DFT results

[PBEsol+DMFT] CoPtZn2 (Fm-3m), (110) surface, 8.3 Å film: maximum long-time d-shell magnetic moment in the paramagnetic phase = 1.327 Bohr magnetons, largest instantaneous d-shell magnetic moment = 1.659 Bohr magnetons, m*/m_band = 3.868
[PBEsol+DMFT] Pt3NiS8 (R-3m): maximum long-time d-shell magnetic moment in the paramagnetic phase = 0.000 Bohr magnetons, largest instantaneous d-shell magnetic moment = 1.107 Bohr magnetons
[PBEsol+DMFT] MnRh₄Ti₅ (P4/mmm), (101) surface, 5.8 Å slab: maximum long-time d-shell magnetic moment in the paramagnetic phase = 0.359 Bohr magnetons, largest instantaneous d-shell magnetic moment = 1.974 Bohr magnetons, m*/m_band = 1.272
[PBEsol+DMFT] ZrRhIn (Amm2): maximum long-time d-shell magnetic moment in the paramagnetic phase = 0.054 Bohr magnetons, largest instantaneous d-shell magnetic moment = 1.212 Bohr magnetons, m*/m_band = 1.039